Relaxed structures from a DFT study of the reaction In(CH3)2* → InCH3* + CH3* (decomposition of an adsorbed fragment; the group's CH3 moves to a surface Si atom that is three or more bonds from its site, and its In atom bonds to a surface Si atom that is two bonds from its site) at the two atoms of one dimer (Si-In(CH3)2 and Si-CH3) on otherwise clean Si0.5Ge0.5(001)-2×1, strained to the lattice of Si (−2.0%)

They can include metastable forms and reference structures, such as a clean host or a free molecule. Learned potentials proposed many of the starting structures, and made any amorphous part.

A slab (C3Ge55H41InSi57), relaxed in r2SCAN+rVV10 with the first 64 atoms held:
157
Lattice="15.3748 0 0 0 15.3748 0 0 0 25" pbc="T T F"
H 1.922 0.803 6.033
H 5.766 0.766 6
H 9.609 0.803 6.033
H 13.453 0.766 6
H 1.922 3.04 6.033
H 9.609 3.04 6.033
H 5.766 3.078 6
H 13.453 3.078 6
H 1.922 4.647 6.033
H 5.766 4.647 6.033
H 9.609 4.61 6
H 13.453 4.61 6
H 1.922 6.884 6.033
H 5.766 6.884 6.033
H 9.609 6.921 6
H 13.453 6.921 6
H 1.922 8.453 6
H 5.766 8.453 6
H 9.609 8.453 6
H 13.453 8.491 6.033
H 13.453 10.728 6.033
H 1.922 10.765 6
H 5.766 10.765 6
H 9.609 10.765 6
H 1.922 12.335 6.033
H 5.766 12.335 6.033
H 9.609 12.297 6
H 13.453 12.335 6.033
H 1.922 14.571 6.033
H 5.766 14.571 6.033
H 9.609 14.609 6
H 13.453 14.571 6.033
Si 1.922 1.922 7.018
Ge 5.766 1.922 7.018
Si 9.609 1.922 7.018
Ge 13.453 1.922 7.018
Si 1.922 5.766 7.018
Si 5.766 5.766 7.018
Ge 9.609 5.766 7.018
Ge 13.453 5.766 7.018
Ge 1.922 9.609 7.018
Ge 5.766 9.609 7.018
Ge 9.609 9.609 7.018
Si 13.453 9.609 7.018
Si 1.922 13.453 7.018
Si 5.766 13.453 7.018
Ge 9.609 13.453 7.018
Si 13.453 13.453 7.018
Si 0 1.922 8.424
Ge 3.844 1.922 8.424
Si 7.687 1.922 8.424
Ge 11.531 1.922 8.424
Ge 0 5.766 8.424
Si 3.844 5.766 8.424
Ge 7.687 5.766 8.424
Ge 11.531 5.766 8.424
Ge 0 9.609 8.424
Si 3.844 9.609 8.424
Si 7.687 9.609 8.424
Si 11.531 9.609 8.424
Ge 0 13.453 8.424
Ge 3.844 13.453 8.424
Si 7.687 13.453 8.424
Si 11.531 13.453 8.424
Si 7.695 0.002 9.777
Si 15.347 0.028 9.808
Ge 7.635 3.817 9.841
Si 11.568 3.84 9.829
Ge 15.286 3.815 9.844
Si 3.851 3.87 9.787
Si 0.012 7.687 9.82
Ge 3.885 7.689 9.814
Ge 7.7 7.712 9.841
Ge 11.586 7.716 9.842
Ge 3.843 11.502 9.838
Si 7.675 11.531 9.788
Si 11.528 11.531 9.778
Si 15.332 11.531 9.826
Ge 3.873 0 9.868
Ge 11.583 15.344 9.862
Si 1.888 0.033 11.126
Ge 1.922 3.816 11.144
Si 1.926 7.723 11.121
Si 1.867 11.515 11.133
Si 9.604 11.526 11.106
Si 9.589 15.359 11.136
Ge 9.628 3.796 11.169
Si 9.649 7.715 11.164
Ge 5.691 3.849 11.316
Si 13.394 3.824 11.319
Ge 5.79 7.702 11.347
Ge 13.529 7.705 11.324
Ge 5.788 11.526 11.302
Ge 13.415 11.533 11.287
Ge 5.837 15.373 11.31
Si 13.513 15.373 11.307
Si 1.926 1.889 12.512
Si 9.592 1.855 12.525
Ge 1.915 5.804 12.513
Ge 9.601 5.782 12.523
Si 1.903 9.616 12.469
Si 9.569 9.626 12.466
Si 9.578 13.442 12.453
Ge 1.898 13.469 12.486
Si 13.431 1.911 12.694
Si 13.479 13.469 12.722
Ge 5.715 1.92 12.802
Ge 13.495 5.744 12.799
Ge 5.804 5.763 12.818
Ge 5.788 9.631 12.834
Si 13.485 9.618 12.761
Ge 5.775 13.45 12.81
Ge 0.046 2.035 14.027
Si 3.693 9.526 14.017
Ge 11.43 9.526 14.015
Si 0.113 9.69 14.021
Ge 11.446 13.627 14.002
Si 3.682 1.785 14.071
Ge 11.454 1.827 14.052
Ge 7.768 2.005 14.134
Si 0.124 5.641 14.139
Ge 3.77 5.93 14.145
Si 7.858 9.666 14.057
Si 0.047 13.275 14.05
Si 7.829 13.329 14.052
Si 3.728 13.618 14.083
Ge 7.832 5.742 14.161
Ge 11.458 5.849 14.167
Si 0.993 7.685 14.838
Ge 2.819 11.57 14.849
Si 8.696 15.334 14.835
Ge 2.825 3.844 14.915
Si 10.51 3.826 14.864
Ge 10.496 11.582 14.854
Ge 0.916 15.314 14.902
Si 10.671 7.738 15.424
Si 8.254 7.764 15.38
Si 0.519 11.485 15.533
Si 8.221 11.514 15.527
Si 0.526 3.828 15.609
Si 3.228 7.797 15.573
Ge 3.292 0.009 15.717
Ge 10.976 0.007 15.714
Ge 8.27 3.846 15.762
H 5.502 5.208 16.971
C 11.459 7.825 17.129
H 12.548 7.832 17.058
In 6.402 7.773 17.28
H 11.139 8.733 17.645
H 11.156 6.964 17.73
H 6.431 10.472 17.831
C 5.714 5.801 17.862
H 4.76 9.856 17.881
C 5.795 9.655 18.164
H 6.49 5.288 18.431
H 4.809 5.886 18.464
H 5.845 9.571 19.252

A slab (C3Ge55H41InSi57), relaxed in r2SCAN+rVV10 with the first 64 atoms held:
157
Lattice="15.3748 0 0 0 15.3748 0 0 0 25" pbc="T T F"
H 1.922 0.803 6.033
H 5.766 0.766 6
H 9.609 0.803 6.033
H 13.453 0.766 6
H 1.922 3.04 6.033
H 9.609 3.04 6.033
H 5.766 3.078 6
H 13.453 3.078 6
H 1.922 4.647 6.033
H 5.766 4.647 6.033
H 9.609 4.61 6
H 13.453 4.61 6
H 1.922 6.884 6.033
H 5.766 6.884 6.033
H 9.609 6.921 6
H 13.453 6.921 6
H 1.922 8.453 6
H 5.766 8.453 6
H 9.609 8.453 6
H 13.453 8.491 6.033
H 13.453 10.728 6.033
H 1.922 10.765 6
H 5.766 10.765 6
H 9.609 10.765 6
H 1.922 12.335 6.033
H 5.766 12.335 6.033
H 9.609 12.297 6
H 13.453 12.335 6.033
H 1.922 14.571 6.033
H 5.766 14.571 6.033
H 9.609 14.609 6
H 13.453 14.571 6.033
Si 1.922 1.922 7.018
Ge 5.766 1.922 7.018
Si 9.609 1.922 7.018
Ge 13.453 1.922 7.018
Si 1.922 5.766 7.018
Si 5.766 5.766 7.018
Ge 9.609 5.766 7.018
Ge 13.453 5.766 7.018
Ge 1.922 9.609 7.018
Ge 5.766 9.609 7.018
Ge 9.609 9.609 7.018
Si 13.453 9.609 7.018
Si 1.922 13.453 7.018
Si 5.766 13.453 7.018
Ge 9.609 13.453 7.018
Si 13.453 13.453 7.018
Si 0 1.922 8.424
Ge 3.844 1.922 8.424
Si 7.687 1.922 8.424
Ge 11.531 1.922 8.424
Ge 0 5.766 8.424
Si 3.844 5.766 8.424
Ge 7.687 5.766 8.424
Ge 11.531 5.766 8.424
Ge 0 9.609 8.424
Si 3.844 9.609 8.424
Si 7.687 9.609 8.424
Si 11.531 9.609 8.424
Ge 0 13.453 8.424
Ge 3.844 13.453 8.424
Si 7.687 13.453 8.424
Si 11.531 13.453 8.424
Si 7.666 0 9.79
Si 15.316 0.029 9.814
Ge 7.678 3.815 9.834
Si 11.608 3.843 9.827
Ge 15.331 3.817 9.848
Si 3.894 3.868 9.787
Ge 3.824 7.688 9.817
Ge 7.656 7.714 9.842
Ge 11.544 7.72 9.839
Si 15.342 7.686 9.827
Ge 3.88 11.503 9.835
Si 7.703 11.527 9.772
Si 11.561 11.532 9.779
Si 15.364 11.532 9.818
Ge 11.544 15.343 9.861
Ge 3.832 15.373 9.872
Si 1.847 0.029 11.147
Ge 1.982 3.816 11.147
Si 1.868 7.715 11.145
Si 1.907 11.511 11.119
Si 9.626 11.522 11.087
Ge 9.672 3.798 11.162
Si 9.597 7.727 11.159
Si 9.555 15.348 11.155
Si 13.464 0.008 11.302
Ge 5.75 3.838 11.312
Si 13.443 3.835 11.316
Ge 5.729 7.7 11.336
Ge 13.473 7.713 11.327
Ge 5.84 11.525 11.292
Ge 13.466 11.54 11.28
Ge 5.787 15.365 11.317
Si 1.924 1.896 12.523
Si 9.601 1.864 12.524
Ge 1.92 5.789 12.546
Ge 9.679 5.79 12.5
Si 1.904 9.628 12.47
Si 9.642 9.64 12.462
Ge 1.904 13.447 12.494
Si 9.59 13.412 12.456
Si 13.438 1.924 12.689
Si 13.493 13.483 12.706
Ge 5.723 1.917 12.813
Ge 13.471 5.748 12.798
Ge 5.757 5.764 12.805
Ge 5.759 9.625 12.818
Si 13.466 9.637 12.756
Ge 5.795 13.434 12.812
Ge 0.042 1.873 14.038
Si 0.094 9.55 13.998
Si 7.848 9.596 14.009
Si 3.678 9.705 14.035
Ge 11.435 9.657 14.04
Ge 11.466 13.324 13.983
Ge 7.79 1.777 14.12
Si 3.689 1.994 14.08
Ge 11.472 2.063 14.068
Si 0.088 5.915 14.127
Ge 7.819 5.876 14.089
Si 3.746 13.277 14.076
Si 7.843 13.542 14.072
Si 0.043 13.577 14.071
Ge 3.772 5.631 14.232
Ge 11.44 5.741 14.161
Si 0.952 3.897 14.85
Si 2.808 7.696 14.822
Si 0.94 11.569 14.774
Si 8.769 11.563 14.821
Ge 2.854 15.309 14.882
Ge 10.551 15.364 14.875
Ge 8.763 3.832 14.972
Si 10.878 7.736 15.345
Si 8.467 7.789 15.377
Si 0.579 7.772 15.518
Si 11.057 3.856 15.639
Si 8.265 15.299 15.615
Ge 0.474 0.004 15.69
Ge 3.21 11.491 15.658
Ge 11.04 11.528 15.672
Ge 3.21 3.734 15.755
H 12.705 7.797 17.015
H 6.094 5.031 17.106
C 11.614 7.8 17.076
H 5.421 9.974 17.305
In 6.822 7.642 17.383
H 11.304 8.707 17.599
H 11.303 6.931 17.659
C 6.34 5.623 17.989
C 5.971 9.487 18.113
H 6.77 10.16 18.429
H 7.207 5.168 18.472
H 5.495 5.599 18.676
H 5.292 9.314 18.947

A slab (C3Ge55H41InSi57), relaxed in r2SCAN+rVV10 with the first 64 atoms held:
157
Lattice="15.3748 0 0 0 15.3748 0 0 0 25" pbc="T T F"
H 1.922 0.803 6.033
H 5.766 0.766 6
H 9.609 0.803 6.033
H 13.453 0.766 6
H 1.922 3.04 6.033
H 9.609 3.04 6.033
H 5.766 3.078 6
H 13.453 3.078 6
H 1.922 4.647 6.033
H 5.766 4.647 6.033
H 9.609 4.61 6
H 13.453 4.61 6
H 1.922 6.884 6.033
H 5.766 6.884 6.033
H 9.609 6.921 6
H 13.453 6.921 6
H 1.922 8.453 6
H 5.766 8.453 6
H 9.609 8.453 6
H 13.453 8.491 6.033
H 13.453 10.728 6.033
H 1.922 10.765 6
H 5.766 10.765 6
H 9.609 10.765 6
H 1.922 12.335 6.033
H 5.766 12.335 6.033
H 9.609 12.297 6
H 13.453 12.335 6.033
H 1.922 14.571 6.033
H 5.766 14.571 6.033
H 9.609 14.609 6
H 13.453 14.571 6.033
Si 1.922 1.922 7.018
Ge 5.766 1.922 7.018
Si 9.609 1.922 7.018
Ge 13.453 1.922 7.018
Si 1.922 5.766 7.018
Si 5.766 5.766 7.018
Ge 9.609 5.766 7.018
Ge 13.453 5.766 7.018
Ge 1.922 9.609 7.018
Ge 5.766 9.609 7.018
Ge 9.609 9.609 7.018
Si 13.453 9.609 7.018
Si 1.922 13.453 7.018
Si 5.766 13.453 7.018
Ge 9.609 13.453 7.018
Si 13.453 13.453 7.018
Si 0 1.922 8.424
Ge 3.844 1.922 8.424
Si 7.687 1.922 8.424
Ge 11.531 1.922 8.424
Ge 0 5.766 8.424
Si 3.844 5.766 8.424
Ge 7.687 5.766 8.424
Ge 11.531 5.766 8.424
Ge 0 9.609 8.424
Si 3.844 9.609 8.424
Si 7.687 9.609 8.424
Si 11.531 9.609 8.424
Ge 0 13.453 8.424
Ge 3.844 13.453 8.424
Si 7.687 13.453 8.424
Si 11.531 13.453 8.424
Si 7.677 0.001 9.785
Si 15.33 0.028 9.807
Ge 7.655 3.817 9.834
Si 11.585 3.841 9.829
Si 3.883 3.869 9.783
Ge 3.852 7.687 9.827
Ge 11.556 7.718 9.832
Si 15.363 7.686 9.818
Ge 3.87 11.502 9.832
Si 7.692 11.528 9.779
Si 11.543 11.533 9.782
Si 15.353 11.533 9.825
Ge 15.321 3.817 9.851
Ge 7.67 7.711 9.851
Ge 11.563 15.345 9.854
Ge 3.845 15.372 9.877
Si 1.856 0.028 11.145
Ge 1.973 3.818 11.148
Si 1.884 7.718 11.139
Si 1.9 11.511 11.121
Si 9.615 11.527 11.102
Si 9.576 15.36 11.138
Ge 9.643 3.797 11.165
Si 9.626 7.716 11.162
Si 13.484 0.011 11.29
Ge 5.725 3.848 11.313
Si 13.42 3.827 11.311
Ge 13.491 7.715 11.301
Ge 5.819 11.509 11.293
Ge 13.441 11.553 11.285
Ge 5.808 15.362 11.321
Ge 5.752 7.694 11.367
Si 1.921 1.895 12.522
Si 9.593 1.859 12.522
Ge 1.918 5.795 12.542
Ge 9.595 5.781 12.518
Si 1.901 9.626 12.469
Si 9.566 9.629 12.463
Ge 1.9 13.449 12.495
Si 9.578 13.441 12.453
Si 13.433 1.92 12.683
Si 13.484 9.631 12.734
Si 13.482 13.495 12.713
Ge 5.719 1.917 12.801
Ge 5.784 5.752 12.839
Ge 13.487 5.754 12.769
Ge 5.778 9.624 12.848
Ge 5.785 13.424 12.806
Ge 11.459 1.827 14.044
Ge 0.035 1.868 14.032
Si 0.094 9.545 14
Ge 11.442 9.535 13.993
Si 3.676 9.699 14.031
Ge 11.45 13.634 13.997
Si 3.689 1.992 14.076
Ge 7.771 2.004 14.13
Ge 11.466 5.843 14.14
Si 0.087 5.921 14.122
Si 7.86 9.67 14.063
Si 3.741 13.27 14.078
Si 7.832 13.317 14.057
Si 0.036 13.583 14.071
Ge 3.771 5.63 14.227
Ge 7.831 5.729 14.166
Si 0.943 3.894 14.841
Si 2.805 7.692 14.824
Si 0.928 11.572 14.772
Si 8.69 15.329 14.832
Si 10.521 3.826 14.86
Ge 10.507 11.584 14.851
Ge 2.86 15.306 14.883
Si 10.725 7.736 15.394
Si 8.326 7.758 15.354
Si 0.571 7.771 15.526
Si 8.233 11.509 15.543
Ge 0.476 0.006 15.689
Ge 10.971 0.01 15.707
Ge 3.196 3.736 15.746
Ge 3.195 11.483 15.653
Ge 8.284 3.837 15.765
H 12.602 7.818 17.024
C 11.512 7.818 17.099
H 5.748 5.229 17.347
In 6.759 7.772 17.433
H 5.43 10.149 17.359
H 11.199 8.727 17.617
H 11.206 6.956 17.697
C 6.062 5.861 18.179
C 5.959 9.641 18.169
H 6.764 10.299 18.497
H 6.87 5.345 18.698
H 5.223 6 18.862
H 5.266 9.464 18.991

A slab (C3Ge55H41InSi57), relaxed in r2SCAN+rVV10 with the first 64 atoms held:
157
Lattice="15.3748 0 0 0 15.3748 0 0 0 25" pbc="T T F"
H 1.922 0.803 6.033
H 5.766 0.766 6
H 9.609 0.803 6.033
H 13.453 0.766 6
H 1.922 3.04 6.033
H 9.609 3.04 6.033
H 5.766 3.078 6
H 13.453 3.078 6
H 1.922 4.647 6.033
H 5.766 4.647 6.033
H 9.609 4.61 6
H 13.453 4.61 6
H 1.922 6.884 6.033
H 5.766 6.884 6.033
H 9.609 6.921 6
H 13.453 6.921 6
H 1.922 8.453 6
H 5.766 8.453 6
H 9.609 8.453 6
H 13.453 8.491 6.033
H 13.453 10.728 6.033
H 1.922 10.765 6
H 5.766 10.765 6
H 9.609 10.765 6
H 1.922 12.335 6.033
H 5.766 12.335 6.033
H 9.609 12.297 6
H 13.453 12.335 6.033
H 1.922 14.571 6.033
H 5.766 14.571 6.033
H 9.609 14.609 6
H 13.453 14.571 6.033
Si 1.922 1.922 7.018
Ge 5.766 1.922 7.018
Si 9.609 1.922 7.018
Ge 13.453 1.922 7.018
Si 1.922 5.766 7.018
Si 5.766 5.766 7.018
Ge 9.609 5.766 7.018
Ge 13.453 5.766 7.018
Ge 1.922 9.609 7.018
Ge 5.766 9.609 7.018
Ge 9.609 9.609 7.018
Si 13.453 9.609 7.018
Si 1.922 13.453 7.018
Si 5.766 13.453 7.018
Ge 9.609 13.453 7.018
Si 13.453 13.453 7.018
Si 0 1.922 8.424
Ge 3.844 1.922 8.424
Si 7.687 1.922 8.424
Ge 11.531 1.922 8.424
Ge 0 5.766 8.424
Si 3.844 5.766 8.424
Ge 7.687 5.766 8.424
Ge 11.531 5.766 8.424
Ge 0 9.609 8.424
Si 3.844 9.609 8.424
Si 7.687 9.609 8.424
Si 11.531 9.609 8.424
Ge 0 13.453 8.424
Ge 3.844 13.453 8.424
Si 7.687 13.453 8.424
Si 11.531 13.453 8.424
Si 7.686 0.001 9.782
Si 15.333 0.029 9.815
Ge 7.659 3.815 9.841
Si 11.589 3.843 9.829
Ge 15.296 3.816 9.843
Si 3.861 3.87 9.794
Ge 3.86 7.69 9.803
Ge 7.687 7.716 9.831
Ge 11.572 7.716 9.849
Si 15.363 7.687 9.827
Ge 3.851 11.505 9.842
Si 7.687 11.53 9.78
Si 11.547 11.53 9.773
Si 15.343 11.529 9.82
Ge 3.861 0 9.863
Ge 11.564 15.34 9.871
Si 1.88 0.035 11.126
Ge 1.929 3.818 11.149
Si 1.909 7.723 11.117
Si 1.874 11.518 11.135
Si 9.618 11.524 11.084
Ge 9.655 3.801 11.169
Si 9.619 7.722 11.159
Si 9.569 15.347 11.157
Ge 5.817 0 11.305
Ge 5.717 3.837 11.316
Si 13.415 3.832 11.325
Ge 5.767 7.706 11.314
Ge 13.509 7.702 11.35
Ge 5.809 11.541 11.298
Ge 13.44 11.52 11.282
Si 13.492 15.369 11.319
Si 1.928 1.89 12.515
Si 9.599 1.863 12.525
Ge 1.917 5.811 12.516
Ge 9.676 5.792 12.513
Si 1.907 9.614 12.465
Si 9.654 9.639 12.451
Si 9.586 13.41 12.46
Ge 1.902 13.474 12.489
Si 13.434 1.914 12.7
Si 13.487 13.455 12.716
Ge 5.721 1.916 12.814
Ge 13.476 5.738 12.831
Ge 5.777 5.774 12.786
Ge 5.773 9.629 12.801
Si 13.468 9.621 12.783
Ge 5.786 13.456 12.816
Ge 0.05 2.036 14.032
Si 3.696 9.522 14.013
Si 7.86 9.586 13.978
Si 0.116 9.687 14.015
Ge 11.459 13.311 13.99
Si 3.686 1.776 14.073
Ge 7.789 1.776 14.121
Ge 11.467 2.061 14.074
Si 0.125 5.641 14.142
Ge 3.769 5.933 14.149
Ge 7.811 5.887 14.103
Ge 11.422 9.647 14.058
Si 0.051 13.271 14.052
Si 7.835 13.546 14.073
Si 3.736 13.624 14.083
Ge 11.426 5.748 14.188
Si 0.997 7.685 14.841
Ge 2.832 11.571 14.843
Si 8.748 11.557 14.816
Ge 2.833 3.837 14.913
Ge 0.911 15.31 14.908
Ge 10.554 15.358 14.877
Ge 8.747 3.835 14.979
Si 10.817 7.739 15.377
Si 8.386 7.803 15.412
Si 0.537 11.478 15.528
Si 0.54 3.83 15.609
Si 11.039 3.85 15.648
Si 3.24 7.802 15.581
Si 8.267 15.298 15.618
Ge 3.291 0.006 15.724
Ge 11.016 11.524 15.681
H 5.671 10.532 16.454
H 12.656 7.811 17.036
C 11.565 7.807 17.103
In 6.389 8.008 17.157
H 5.717 5.386 17.29
C 5.84 10.083 17.436
H 11.252 8.71 17.63
H 11.263 6.936 17.688
H 6.651 10.626 17.925
H 4.93 10.167 18.03
C 5.818 6.139 18.073
H 4.871 6.24 18.6
H 6.596 5.815 18.767

A slab (C3Ge55H41InSi57), relaxed in r2SCAN+rVV10 with the first 64 atoms held:
157
Lattice="15.3748 0 0 0 15.3748 0 0 0 25" pbc="T T F"
H 1.922 0.803 6.033
H 5.766 0.766 6
H 9.609 0.803 6.033
H 13.453 0.766 6
H 1.922 3.04 6.033
H 9.609 3.04 6.033
H 5.766 3.078 6
H 13.453 3.078 6
H 1.922 4.647 6.033
H 5.766 4.647 6.033
H 9.609 4.61 6
H 13.453 4.61 6
H 1.922 6.884 6.033
H 5.766 6.884 6.033
H 9.609 6.921 6
H 13.453 6.921 6
H 1.922 8.453 6
H 5.766 8.453 6
H 9.609 8.453 6
H 13.453 8.491 6.033
H 13.453 10.728 6.033
H 1.922 10.765 6
H 5.766 10.765 6
H 9.609 10.765 6
H 1.922 12.335 6.033
H 5.766 12.335 6.033
H 9.609 12.297 6
H 13.453 12.335 6.033
H 1.922 14.571 6.033
H 5.766 14.571 6.033
H 9.609 14.609 6
H 13.453 14.571 6.033
Si 1.922 1.922 7.018
Ge 5.766 1.922 7.018
Si 9.609 1.922 7.018
Ge 13.453 1.922 7.018
Si 1.922 5.766 7.018
Si 5.766 5.766 7.018
Ge 9.609 5.766 7.018
Ge 13.453 5.766 7.018
Ge 1.922 9.609 7.018
Ge 5.766 9.609 7.018
Ge 9.609 9.609 7.018
Si 13.453 9.609 7.018
Si 1.922 13.453 7.018
Si 5.766 13.453 7.018
Ge 9.609 13.453 7.018
Si 13.453 13.453 7.018
Si 0 1.922 8.424
Ge 3.844 1.922 8.424
Si 7.687 1.922 8.424
Ge 11.531 1.922 8.424
Ge 0 5.766 8.424
Si 3.844 5.766 8.424
Ge 7.687 5.766 8.424
Ge 11.531 5.766 8.424
Ge 0 9.609 8.424
Si 3.844 9.609 8.424
Si 7.687 9.609 8.424
Si 11.531 9.609 8.424
Ge 0 13.453 8.424
Ge 3.844 13.453 8.424
Si 7.687 13.453 8.424
Si 11.531 13.453 8.424
Si 7.677 0.001 9.785
Si 15.33 0.028 9.807
Ge 7.654 3.817 9.833
Si 11.584 3.841 9.83
Si 3.882 3.869 9.783
Ge 3.851 7.687 9.827
Ge 11.556 7.718 9.832
Si 15.363 7.686 9.818
Ge 3.87 11.502 9.832
Si 7.692 11.528 9.779
Si 11.543 11.533 9.782
Si 15.353 11.534 9.825
Ge 15.32 3.818 9.851
Ge 7.67 7.71 9.851
Ge 11.563 15.345 9.853
Ge 3.845 15.372 9.877
Si 1.856 0.029 11.145
Ge 1.973 3.818 11.147
Si 1.884 7.717 11.139
Si 1.9 11.512 11.121
Si 9.615 11.527 11.103
Si 9.575 15.358 11.137
Ge 9.642 3.795 11.166
Si 9.626 7.715 11.163
Si 13.484 0.011 11.29
Ge 5.724 3.848 11.313
Si 13.419 3.827 11.311
Ge 13.491 7.716 11.302
Ge 5.819 11.509 11.293
Ge 13.441 11.553 11.286
Ge 5.808 15.362 11.321
Ge 5.752 7.694 11.367
Si 1.92 1.896 12.522
Si 9.593 1.856 12.524
Ge 1.916 5.795 12.542
Ge 9.595 5.78 12.519
Si 1.901 9.626 12.468
Si 9.566 9.628 12.463
Ge 1.9 13.449 12.496
Si 9.579 13.44 12.454
Si 13.433 1.921 12.683
Si 13.485 9.632 12.734
Si 13.482 13.496 12.713
Ge 5.718 1.917 12.8
Ge 5.783 5.752 12.839
Ge 13.486 5.755 12.769
Ge 5.779 9.624 12.847
Ge 5.786 13.424 12.806
Ge 11.459 1.83 14.045
Ge 0.035 1.869 14.032
Si 0.095 9.546 14
Ge 11.443 9.539 13.992
Si 3.677 9.696 14.03
Ge 11.451 13.637 13.998
Si 3.687 1.991 14.075
Ge 7.769 2.006 14.132
Ge 11.467 5.846 14.142
Si 0.087 5.921 14.124
Si 7.86 9.674 14.063
Si 3.742 13.267 14.078
Si 7.834 13.317 14.056
Si 0.036 13.584 14.072
Ge 3.77 5.627 14.227
Ge 7.83 5.731 14.167
Si 0.94 3.895 14.844
Si 2.803 7.689 14.821
Si 0.929 11.573 14.772
Si 8.691 15.332 14.831
Si 10.52 3.829 14.861
Ge 10.509 11.587 14.854
Ge 2.859 15.304 14.882
Si 10.726 7.741 15.393
Si 8.326 7.761 15.353
Si 0.569 7.772 15.527
Si 8.235 11.511 15.542
Ge 0.477 0.007 15.69
Ge 10.972 0.013 15.709
Ge 3.195 3.733 15.747
Ge 3.197 11.48 15.653
Ge 8.282 3.84 15.766
H 12.601 7.823 17.026
C 11.511 7.823 17.1
H 5.717 5.262 17.352
In 6.771 7.79 17.439
H 5.479 10.188 17.399
H 11.198 8.733 17.615
H 11.204 6.963 17.699
C 6.045 5.889 18.183
C 6.007 9.666 18.199
H 6.826 10.307 18.525
H 6.848 5.359 18.698
H 5.213 6.041 18.871
H 5.319 9.49 19.025

A slab (C3Ge55H41InSi57), relaxed in r2SCAN+rVV10 with the first 64 atoms held:
157
Lattice="15.3748 0 0 0 15.3748 0 0 0 27.5" pbc="T T F"
H 1.922 0.803 6.033
H 5.766 0.766 6
H 9.609 0.803 6.033
H 13.453 0.766 6
H 1.922 3.04 6.033
H 9.609 3.04 6.033
H 5.766 3.078 6
H 13.453 3.078 6
H 1.922 4.647 6.033
H 5.766 4.647 6.033
H 9.609 4.61 6
H 13.453 4.61 6
H 1.922 6.884 6.033
H 5.766 6.884 6.033
H 9.609 6.921 6
H 13.453 6.921 6
H 1.922 8.453 6
H 5.766 8.453 6
H 9.609 8.453 6
H 13.453 8.491 6.033
H 13.453 10.728 6.033
H 1.922 10.765 6
H 5.766 10.765 6
H 9.609 10.765 6
H 1.922 12.335 6.033
H 5.766 12.335 6.033
H 9.609 12.297 6
H 13.453 12.335 6.033
H 1.922 14.571 6.033
H 5.766 14.571 6.033
H 9.609 14.609 6
H 13.453 14.571 6.033
Si 1.922 1.922 7.018
Ge 5.766 1.922 7.018
Si 9.609 1.922 7.018
Ge 13.453 1.922 7.018
Si 1.922 5.766 7.018
Si 5.766 5.766 7.018
Ge 9.609 5.766 7.018
Ge 13.453 5.766 7.018
Ge 1.922 9.609 7.018
Ge 5.766 9.609 7.018
Ge 9.609 9.609 7.018
Si 13.453 9.609 7.018
Si 1.922 13.453 7.018
Si 5.766 13.453 7.018
Ge 9.609 13.453 7.018
Si 13.453 13.453 7.018
Si 0 1.922 8.424
Ge 3.844 1.922 8.424
Si 7.687 1.922 8.424
Ge 11.531 1.922 8.424
Ge 0 5.766 8.424
Si 3.844 5.766 8.424
Ge 7.687 5.766 8.424
Ge 11.531 5.766 8.424
Ge 0 9.609 8.424
Si 3.844 9.609 8.424
Si 7.687 9.609 8.424
Si 11.531 9.609 8.424
Ge 0 13.453 8.424
Ge 3.844 13.453 8.424
Si 7.687 13.453 8.424
Si 11.531 13.453 8.424
Si 7.677 0.001 9.785
Si 15.33 0.028 9.807
Ge 7.654 3.817 9.833
Si 11.584 3.841 9.83
Si 3.882 3.869 9.783
Ge 3.851 7.687 9.827
Ge 11.556 7.718 9.832
Si 15.363 7.686 9.818
Ge 3.87 11.502 9.832
Si 7.692 11.528 9.779
Si 11.543 11.533 9.782
Si 15.353 11.534 9.825
Ge 15.32 3.818 9.851
Ge 7.67 7.71 9.851
Ge 11.563 15.345 9.853
Ge 3.845 15.372 9.877
Si 1.856 0.029 11.145
Ge 1.973 3.818 11.147
Si 1.884 7.717 11.139
Si 1.9 11.512 11.121
Si 9.615 11.527 11.103
Si 9.575 15.358 11.137
Ge 9.642 3.795 11.166
Si 9.626 7.715 11.163
Si 13.484 0.011 11.29
Ge 5.724 3.848 11.313
Si 13.419 3.827 11.311
Ge 13.491 7.716 11.302
Ge 5.819 11.509 11.293
Ge 13.441 11.553 11.286
Ge 5.808 15.362 11.321
Ge 5.752 7.694 11.367
Si 1.92 1.896 12.522
Si 9.593 1.856 12.524
Ge 1.916 5.795 12.542
Ge 9.595 5.78 12.519
Si 1.901 9.626 12.468
Si 9.566 9.628 12.463
Ge 1.9 13.449 12.496
Si 9.579 13.44 12.454
Si 13.433 1.921 12.683
Si 13.485 9.632 12.734
Si 13.482 13.496 12.713
Ge 5.718 1.917 12.8
Ge 5.783 5.752 12.839
Ge 13.486 5.755 12.769
Ge 5.779 9.624 12.847
Ge 5.786 13.424 12.806
Ge 11.459 1.83 14.045
Ge 0.035 1.869 14.032
Si 0.095 9.546 14
Ge 11.443 9.539 13.992
Si 3.677 9.696 14.03
Ge 11.451 13.637 13.998
Si 3.687 1.991 14.075
Ge 7.769 2.006 14.132
Ge 11.467 5.846 14.142
Si 0.087 5.921 14.124
Si 7.86 9.674 14.063
Si 3.742 13.267 14.078
Si 7.834 13.317 14.056
Si 0.036 13.584 14.072
Ge 3.77 5.627 14.227
Ge 7.83 5.73 14.167
Si 0.94 3.895 14.844
Si 2.803 7.689 14.821
Si 0.929 11.573 14.772
Si 8.691 15.332 14.831
Si 10.52 3.829 14.861
Ge 10.509 11.587 14.854
Ge 2.859 15.304 14.882
Si 10.726 7.741 15.393
Si 8.326 7.761 15.353
Si 0.569 7.772 15.527
Si 8.235 11.511 15.542
Ge 0.477 0.007 15.69
Ge 10.972 0.013 15.709
Ge 3.195 3.733 15.747
Ge 3.197 11.48 15.653
Ge 8.282 3.84 15.766
H 12.601 7.823 17.026
C 11.511 7.823 17.1
H 5.716 5.262 17.352
In 6.771 7.79 17.439
H 5.478 10.188 17.398
H 11.198 8.733 17.615
H 11.204 6.963 17.699
C 6.045 5.888 18.183
C 6.007 9.665 18.198
H 6.825 10.307 18.525
H 6.848 5.358 18.697
H 5.213 6.041 18.87
H 5.318 9.49 19.025
